Computed values

RhCuAl2 (space group Fm-3m) by r²SCAN -> shear modulus 61 GPa, E-modulus 163 GPa
ScInGa2S6 (space group No. 144) by r²SCAN -> shear modulus 17 GPa, E-modulus 42 GPa
GaGePN4 (space group R3) by r²SCAN -> shear modulus 97 GPa, E-modulus 254 GPa
LiY3MgAs4 (space group No. 160) by r²SCAN+rVV10 -> shear modulus 53 GPa, E-modulus 128 GPa
Li3PbSb3Te7 (space group R3) by r²SCAN -> shear modulus 14 GPa, E-modulus 35 GPa
Na3TaNb2O6 (space group P-6m2) by r²SCAN -> shear modulus 111 GPa, E-modulus 272 GPa
CuAu-ordered GaSb0.5As0.5 by r²SCAN+rVV10 -> shear modulus 40 GPa, E-modulus 99 GPa
CuB3SeS3 (space group No. 71) by r²SCAN -> shear modulus 48 GPa, E-modulus 122 GPa
Cu3In2CmO6 (space group No. 12) by r²SCAN+U -> shear modulus 32 GPa, E-modulus 90 GPa
Ca3CdO4 (space group No. 221) by r²SCAN -> shear modulus 76 GPa, E-modulus 189 GPa
CeCuS2 (space group No. 14) by r²SCAN -> shear modulus 40 GPa, E-modulus 102 GPa
ScBeB2 (space group Cmcm) by r²SCAN -> shear modulus 190 GPa, E-modulus 419 GPa
ordered Ta0.75Nb0.25Te2 (space group No. 164) by r²SCAN+D4 -> shear modulus 22 GPa, E-modulus 53 GPa
Ca4SnTe5 (space group No. 129) by r²SCAN+rVV10 -> shear modulus 27 GPa, E-modulus 68 GPa
YBi2AlO6 (space group No. 146) by r²SCAN -> shear modulus 26 GPa, E-modulus 70 GPa
RaHfSe3 (space group No. 12) by r²SCAN+rVV10 -> shear modulus 12 GPa, E-modulus 33 GPa